Within r2SCAN+rVV10, the etch step (*O)SiF3 + HF(g) + H2O(g) → *OH + H2O(g) + SiF4(g) (HF breaking the last Si-O back bond, with H2O as the proton's relay; once the site has reacted with 2 HF) on amorphous SiO2 with 1.4 free OH per nm² (at the Si that starts bonded to F at 1.56, F at 1.57, F at 1.58 and O at 1.59 Å, whose 1.59 Å bond breaks, 1.45 nm² cell) (remark: one patch of a glass that a learned potential made; one site of one small amorphous model; the surface is metastable, as it has a lower form) is found to have a final-state length of the newly formed O–H bond of 0.96 Å.